Computed values

hexagonal IrRu₃ (P6₃/mmc); r²SCAN; density 15.06 g/cm³; energy above competing phases -10 meV/atom; cohesive energy 6.56 eV/atom; states at Fermi level 0.74 per eV per atom
monoclinic Ir₃WSi₄ (Cm); r²SCAN; density 12.62 g/cm³; energy above competing phases 84 meV/atom; cohesive energy 6.54 eV/atom; states at Fermi level 0.39 per eV per atom
hexagonal Pd₇CoLa₈As₈ (P6̄m2), spin-restricted; r²SCAN; density 7.84 g/cm³; cohesive energy 4.99 eV/atom; states at Fermi level 0.154 per eV per atom
monoclinic AsSe₂ (P2₁); r2SCAN+rVV10; density 4.96 g/cm³; cohesive energy 2.92 eV/atom
orthorhombic MoTiSi₂ (Pnma); r²SCAN; density 5.80 g/cm³; energy above competing phases 186 meV/atom; cohesive energy 5.37 eV/atom; states at Fermi level 0.56 per eV per atom
tetragonal AgLiGeO₂ (P4₂/mnm); r²SCAN; density 4.60 g/cm³; energy above competing phases 353 meV/atom; cohesive energy 4.00 eV/atom
LuOsPd (P1); r²SCAN; density 14.68 g/cm³; energy above competing phases 101 meV/atom; cohesive energy 6.10 eV/atom; states at Fermi level 0.65 per eV per atom
tetragonal Pt₂FeRe (I4/mmm); r²SCAN; density 18.44 g/cm³; energy above competing phases 235 meV/atom; cohesive energy 5.96 eV/atom; states at Fermi level 0.83 per eV per atom
CoRuO2(BO3) (P21/c); r2SCAN+U; density 5.55 g/cm³; energy above competing phases 84 meV/atom
tetragonal MnNaO₂ (I4̄2d); r2SCAN+U; density 3.79 g/cm³; energy above competing phases 212 meV/atom; vs measured: MnNaO2 (β, Pmmn): density = 4.2 g/cm³
NbSeF2 (Immm); r2SCAN+rVV10; density 4.70 g/cm³; cohesive energy 5.17 eV/atom
TiO(NO3)2 (Pnma); r2SCAN+rVV10; density 2.69 g/cm³; energy above competing phases 19 meV/atom; cohesive energy 4.62 eV/atom
Ni2In2O5 (C2/c); r2SCAN+U; density 6.95 g/cm³; energy above competing phases 74 meV/atom
monoclinic VCrTe₄ (P2/m); r2SCAN+rVV10; density 6.54 g/cm³; energy above competing phases 69 meV/atom; cohesive energy 3.51 eV/atom; states at Fermi level 0.51 per eV per atom
Mg5B2 (C2/c); r²SCAN; density 2.09 g/cm³; energy above competing phases 305 meV/atom; cohesive energy 2.76 eV/atom; states at Fermi level 0.25 per eV per atom
monoclinic CrMn₂SbS₆ (Cm); r2SCAN+rVV10; density 3.98 g/cm³; energy above competing phases 64 meV/atom; cohesive energy 3.95 eV/atom; states at Fermi level 0.11 per eV per atom
triclinic NiAl₃O₈H₄ (P1̄); r2SCAN+U; density 3.78 g/cm³; energy above competing phases 19 meV/atom
triclinic SnSF₂ (P1); r2SCAN+rVV10; density 4.33 g/cm³; energy above competing phases 48 meV/atom; cohesive energy 3.93 eV/atom
IrPtSnSiSb (P1); r2SCAN+rVV10; density 11.33 g/cm³; energy above competing phases 39 meV/atom; cohesive energy 5.51 eV/atom; states at Fermi level 0.24 per eV per atom
orthorhombic GeTaO₄ (Cmcm); r²SCAN; density 6.61 g/cm³; energy above competing phases 55 meV/atom; cohesive energy 6.30 eV/atom
trigonal PbGeI₃ (P3̄m1); r2SCAN+rVV10; density 5.62 g/cm³; energy above competing phases 49 meV/atom; cohesive energy 2.76 eV/atom; states at Fermi level 0.04 per eV per atom
BaTeSe2 (P-421m); r2SCAN+rVV10; density 5.94 g/cm³; energy above competing phases -35 meV/atom; cohesive energy 3.81 eV/atom
cubic Ni₄Fe₃NaSb₄ (P4̄3m); r²SCAN; density 7.34 g/cm³; energy above competing phases 134 meV/atom; cohesive energy 3.75 eV/atom; states at Fermi level 0.46 per eV per atom
monoclinic WTaAuTe₅ (C2/m); r2SCAN+rVV10; density 9.07 g/cm³; energy above competing phases 93 meV/atom; cohesive energy 4.26 eV/atom; states at Fermi level 0.32 per eV per atom